DFT results

At the GGA-PBEsol level, In3GaP2Sb2 (Fmm2) shows an alloy formation enthalpy from the P-4m2 parent compounds Ga2PSb and In2PSb of 5.937 meV/atom.